Formula & Case & Method & Remark & Activation energy (E$_{a}$) relative to the adsorbed reactant state [eV] \\
\hline
reaction Al(CH3CH(CH2)CH3)(Me-amd)* → Al(CH3CH(CH2)CH3)* + Me-amd* on Al/Cu-terminated θ-CuAl2(101) & Me-amd: N,N'-dimethylacetamidinate & rev-vdW-DF2 & this method missed its lab check; DFT didn't follow the whole path & 0.73 \\